Computed values

r2SCAN run on Cs3TiS3 (Cmce) finished: shear modulus = 6 GPa, Young's modulus E = 17 GPa
r2SCAN run on intermetallic Mg₁₀Ni₃Pt₂₇ (I4/m) finished: shear modulus = 82 GPa, Young's modulus E = 215 GPa
r2SCAN run on Ru5ZnAl7 (P-1) finished: shear modulus = 86 GPa, Young's modulus E = 224 GPa
r2SCAN+U run on Lu2Co(SeO4)2(TeO3)2 (P-1) finished: shear modulus = 27 GPa, Young's modulus E = 67 GPa
r2SCAN run on Mg3Cr2F12 (P21/c) finished: shear modulus = 42 GPa, Young's modulus E = 106 GPa
r2SCAN run on huttonite (thorium orthosilicate) finished: shear modulus = 71 GPa, Young's modulus E = 187 GPa
r2SCAN run on tantalum nitride (Ta₈N₁₃) (C2/m) finished: shear modulus = 113 GPa, Young's modulus E = 297 GPa
LDA run on Ni4Ga3Ge4 (R3m) finished: shear modulus = 55 GPa, Young's modulus E = 146 GPa
PBEsol run on thorium telluride (Th₃Te) (Pbcm) finished: shear modulus = 24 GPa, Young's modulus E = 65 GPa
r2SCAN run on Ag₅BiCs₁₂CuTa₅Te₂₄ (F222) finished: shear modulus = 6 GPa, Young's modulus E = 14 GPa
r2SCAN+rVV10 run on Be3ZnPo4 (P3m1) finished: shear modulus = 29 GPa, Young's modulus E = 73 GPa
r2SCAN run on osmium silicide (Os₅Si₄) (R3̄m) finished: shear modulus = 106 GPa, Young's modulus E = 281 GPa